Computed values

HSE06 on r2SCAN geometries run on amorphous InGaZnO4, O atom (bonded to 2 In, 1 Ga and 1 Zn; 3.43 Å from the defect) at an O vacancy (charge +2; the missing O was bonded to 2 In and 1 Zn; nearest metals Zn at 2.0 Å, In at 2.1 Å, In at 2.3 Å, Zn at 2.7 Å and Zn at 3.1 Å) (remark: such values missed their lab check; a learned potential made the glass) finished: ¹⁷O quadrupolar coupling constant C_Q = -3.55 MHz